{"compound": "K3Ag2O4", "space_group": "Cmcm", "method": "r²SCAN", "mean atomic volume [Å³ per atom]": 18.7}
{"compound": "Li6PaO6", "space_group": "No. 166", "method": "r²SCAN", "computed band gap E_g of the nonmetallic spin channel [eV]": 3.97}
{"compound": "Fe6Ni5Zn", "space_group": "No. 65", "method": "r²SCAN", "magnetic moment at the Zn site [Bohr magnetons]": -0.07}
{"compound": "Ir3InAl2", "space_group": "No. 123", "method": "r²SCAN", "remark": "metallic, and in good metals electrons carry most of the heat", "κ_el at 300 K from the Wiedemann–Franz relation [W/m·K]": 140, "bulk/shear modulus ratio": 2.18, "speed of sound (longitudinal) [km/s]": 5.07, "transverse elastic wave velocity v_t [km/s]": 2.70, "average sound velocity [km/s]": 3.02, "T_D [K]": 368, "κ_ph,min [W/m·K]": 0.98}
{"compound": "TaRu2P", "space_group": "No. 63", "method": "r²SCAN", "formation energy from the elements [eV per atom]": -0.61}
{"compound": "PuCl3", "space_group": "P63/m", "method": "r2SCAN+U", "onset of opposite-spin states below the top of the valence band [eV]": 1.28, "energy of the other spin channel's band edge above the conduction band minimum [eV]": 1.67}
{"compound": "Sm2Mn3Sb4S12", "space_group": "No. 2", "method": "r²SCAN", "C24 [GPa]": 2.2, "C25 [GPa]": -5.3, "C26 [GPa]": -5.4, "C34 [GPa]": 2.1, "C35 [GPa]": -4.3, "C36 [GPa]": -3.0}
{"compound": "LaY5Al6", "space_group": "No. 71", "method": "r²SCAN", "450 nm reflectance [%]": 62, "550 nm reflectance [%]": 62, "633 nm reflectance [%]": 62, "650 nm reflectance [%]": 63}